Simulation summary

Formula; Symmetry; Case; Method; Remark; Result
CsErSiS4; P212121; -; r²SCAN+rVV10; -; "rms vibrational amplitude of Cs in the a direction at 298 K 0.212 Å; √⟨u_b²⟩ of Cs at 298 K 0.139 Å; rms vibrational amplitude of cesium in the c direction at 298 K 0.124 Å; rms vibrational amplitude of Er in the a direction at 298 K 0.097 Å; √⟨u_b²⟩ of Er at 298 K 0.100 Å; rms vibrational amplitude of erbium in the c direction at 298 K 0.110 Å"
LaAs₂P₃; P2₁/m, #11; -; r²SCAN; -; "rms vibrational amplitude of P in the a direction at 298 K 0.100 Å; √⟨u_b²⟩ of P at 298 K 0.090 Å; rms vibrational amplitude of phosphorus in the c direction at 298 K 0.095 Å"
Ag3TaTe2Se2; Cmm2; -; r²SCAN + SOC; -; intrinsic conductivity normalised by the relaxation time τ at 900 K 0.0011 ×10¹⁸ per Ω m s
CuMnGeS4; Imma; -; r²SCAN; -; magnetic moment 0.5 Bohr magnetons per atom
TlFeF3; Cmmm; -; r²SCAN+U and HSE06; -; maximum polar-mode LO frequency ωLO 471 1/cm
Cs4CaMg3F12; R-3m; -; r²SCAN; -; "ε_inf 2.22; ε0 − ε∞ 4.47; real part of the refractive index 1.49; Δn 0.008; optical reflectivity at photon energies below Eg 0.039; electronic part of the polarisability (αel) 23.2 Å³ per formula unit"
Sr2MnAlO5; Ima2; -; r²SCAN+U; -; "root-mean-square displacement of Sr along one axis at 298 K 0.079 Å; root-mean-square displacement of Mn along one axis at 298 K 0.079 Å; root-mean-square displacement of Al along one axis at 298 K 0.068 Å; root-mean-square displacement of O along one axis at 298 K 0.088 Å"
Wadsley–Roth Nb₉VO₂₅; -; -; r²SCAN; -; formation energy from the elements -2.9 eV per atom
AlTe (aluminum telluride); R3m, #160; -; r²SCAN+rVV10 and r²SCAN; -; "Froehlich coupling parameter of the electron polaron 0.288; electron polaron binding energy 10 meV; electron polaron mass 0.37 m₀; Frohlich coupling strength for holes 0.350; stabilisation energy of the hole polaron 13 meV; hole effective mass including the polaron correction 0.42 m₀"
Cs₃NpO₄(OH)₂·3H₂O; C2/c, #15; -; r²SCAN; -; "root-mean-square displacement of Cs along one axis at 298 K 0.152 Å; root-mean-square displacement of Np along one axis at 298 K 0.111 Å; root-mean-square displacement of O along one axis at 298 K 0.160 Å; root-mean-square displacement of H along one axis at 298 K 0.191 Å"
CaTi₂O₂(PO₄)₂; Fdd2, #43; -; r²SCAN; -; "ε_inf 3.84; ε0 − ε∞ 18.5; real part of the refractive index 1.96; Δn 0.210; optical reflectivity at photon energies below Eg 0.105; electronic part of the polarisability (αel) 19.8 Å³ per formula unit"
Se₂O₅; P2₁/c, #14; conduction-band electrons; r²SCAN + SOC; -; "Seebeck coefficient at 600 K and a carrier concentration of 1e+18 cm⁻³ -743 μV K⁻¹; Seebeck coefficient at 600 K and a carrier concentration of 1e+19 cm⁻³ -544 μV K⁻¹; Seebeck coefficient at 600 K and a carrier concentration of 1e+20 cm⁻³ -347 μV K⁻¹; Seebeck coefficient at 600 K and a carrier concentration of 1e+21 cm⁻³ -155 μV K⁻¹"
RhSnS (rhodium tin sulfide); P2₁/c, #14; -; HSE06 + SOC; -; "thermoelectric power of the undoped crystal along its least conducting principal axis at 300 K 639 μV K⁻¹; thermoelectric power of the undoped crystal along its least conducting principal axis at 600 K 308 μV K⁻¹; thermoelectric power of the undoped crystal along its least conducting principal axis at 900 K 263 μV K⁻¹"
LaP₂ (lanthanum phosphide); Cc, #9; conduction-band electrons; HSE06 + SOC; -; "highest power factor normalised by the relaxation time at 300 K with a Seebeck coefficient of magnitude no less than 100 microvolts per K 3.2 ×10¹⁰ W/(m K² s); highest power factor normalised by the relaxation time at 600 K with a Seebeck coefficient of magnitude no less than 100 microvolts per K 9.7 ×10¹⁰ W/(m K² s)"
Cu₂InBS₄; I4̄, #82; -; r²SCAN; -; "per cent change in a-axis length for a unit-cell volume change of 1 per cent 0.37; percent change in lattice parameter c per 1% change in volume 0.26"
LBO (LiB₃O₅); -; -; r²SCAN; -; "effective e33 along the optimum direction 0.44 C/m²; piezoelectric coefficient d33 maximized over crystal orientation 3.6 pC/N; largest shear piezoelectric strain coefficient 7.8 pC/N; unsigned hydrostatic piezo coefficient dh 1.9 pC/N; largest longitudinal piezoelectric voltage constant 63.6 mV m/N; max. thickness-mode k² 2.0 %"
MgZn₂(AsO₄)₂; P2₁/c, #14; -; r²SCAN; -; mean atomic volume 13 Å³/atom
HoNi4P2; P42/mnm; -; r²SCAN; -; "vibrational free energy at 50 K 40 meV/atom; vibrational free energy at 100 K 37 meV/atom; vibrational free energy at 200 K 23 meV/atom; vibrational free energy at 298 K -1 meV/atom; vibrational free energy at 600 K -116 meV/atom; vibrational free energy at 1000 K -327 meV/atom"
C7H9N2NaO6; P-1; holes; r²SCAN + SOC; "The undoped crystal's own electrons and holes change the coefficient by 10 μV/K or more up to 10¹⁸ per cm³ at 900 K, and the second set's often at heavier doping and lower temperature too. Those values hang on the gap, and on giving electrons and holes the same relaxation time. r2SCAN usually makes a gap too narrow. HSE06 gives these bands a gap of 2.17 eV; The holes are so heavy that they may hop rather than move in bands, which the calculation assumes"; "Seebeck coefficient at 900 K and a carrier concentration of 1e+18 cm⁻³ 745 μV K⁻¹; Seebeck coefficient at 900 K and a carrier concentration of 1e+19 cm⁻³ 561 μV K⁻¹; Seebeck coefficient at 900 K and a carrier concentration of 1e+20 cm⁻³ 362 μV K⁻¹; Seebeck coefficient at 900 K and a carrier concentration of 1e+21 cm⁻³ 154 μV K⁻¹"
MgSbAsO₆; P3̄1c, #163; -; r²SCAN; -; "root-mean-square displacement of Mg along one axis at 0 K 0.054 Å; root-mean-square displacement of Sb along one axis at 0 K 0.029 Å; root-mean-square displacement of As along one axis at 0 K 0.032 Å; root-mean-square displacement of O along one axis at 0 K 0.051 Å"
AlGeO3; P-31m; holes; r²SCAN + SOC; -; "Seebeck coefficient at 900 K and a carrier concentration of 1e+18 cm⁻³ 696 μV K⁻¹; Seebeck coefficient at 900 K and a carrier concentration of 1e+19 cm⁻³ 498 μV K⁻¹; Seebeck coefficient at 900 K and a carrier concentration of 1e+20 cm⁻³ 308 μV K⁻¹; Seebeck coefficient at 900 K and a carrier concentration of 1e+21 cm⁻³ 156 μV K⁻¹"
2H-WTe₂; -; -; r²SCAN+rVV10; -; "root-mean-square displacement of W along one axis at 0 K 0.030 Å; root-mean-square displacement of Te along one axis at 0 K 0.034 Å"
alpha-Na₂S₂; -; conduction-band electrons; HSE06 + SOC; -; highest power factor normalised by the relaxation time at 300 K with a Seebeck coefficient of magnitude no less than 100 microvolts per K 15 ×10¹⁰ W/(m K² s)
LiSrP; P63/mmc; -; r²SCAN; -; "vibrational free energy at 50 K 41 meV/atom; vibrational free energy at 100 K 38 meV/atom; vibrational free energy at 200 K 22 meV/atom; vibrational free energy at 298 K -3 meV/atom; vibrational free energy at 600 K -122 meV/atom; vibrational free energy at 1000 K -337 meV/atom"